single Ru adatom on Cu(100) with Co in a quarter of its top layer
functional: transition-state theory on RPBE with PBEsol's prefactor
remark: not checked against measurements; the added element's arrangement is assumed; the prefactor is assumed, and may be tenfold off
adatom-surface atom exchange rate per path at 25 °C: 110 s⁻¹
adatom-surface atom exchange rate per path at 100 °C: 15000 s⁻¹
adatom-surface atom exchange rate per path at 250 °C: 4e+06 s⁻¹
adatom-surface atom exchange rate per path at 400 °C: 8.8e+07 s⁻¹